{"formula": "Zr6GeP2", "sg": "P-62m", "xc": "r2SCAN", "volume per atom [Å^3/atom]": 19.3}
{"formula": "RbSbSeTe", "sg": "R3m", "xc": "HSE06", "volume per atom [Å^3/atom]": 33.9}
{"formula": "nickel boride (Ni5B2)", "sg": "Cmmm", "xc": "r2SCAN", "remark": "doubtful", "ΔH_f [eV atom⁻¹]": -0.10}
{"formula": "HfMo3Se2Te6", "sg": "P3m1", "case": "uniaxial strain ∥ [0001]: -1.2%", "xc": "rev-vdW-DF2", "volume per atom [Å^3/atom]": 25.0}
{"formula": "Rh5NiCu4 intermetallic", "sg": "P3m1", "xc": "HSEsol", "volume per atom [Å^3/atom]": 12.4}
{"formula": "Sr4AuHg3 intermetallic", "sg": "Pmm2", "xc": "PBEsol", "remark": "doubtful: it relaxed to a cell whose proportions differ from the given one's by over 8%", "bulk modulus B_0 [GPa]": 32}
{"formula": "Cd4SnSTe2Se2", "sg": "C2/m", "xc": "N12", "remark": "doubtful: it includes the strain energy of another functional's geometry", "ΔH_f [eV atom⁻¹]": -0.30}
{"formula": "HfZr3Sb2P2", "sg": "P3m1", "case": "-1.5% biaxial strain in the (10-10) plane", "xc": "LDA", "DOS near E_F (about ±0.2 eV) [states/eV per atom]": 0.247}